We ran r2SCAN on Pd4Y2Zn3 (Cmce) and found that its interband contribution to ε2 at 0.5 eV is 98, its interband contribution to ε2 at 0.75 eV is 72, its interband contribution to ε2 at 1 eV is 42, its interband contribution to ε2 at 1.25 eV is 30, its interband contribution to ε2 at 1.5 eV is 22 and its interband contribution to ε2 at 2 eV is 16.

We ran HSE06 on KTmSnCl6 (P312) (remark: 4f levels left out) and found that its theoretical band-gap energy is 4.7 eV.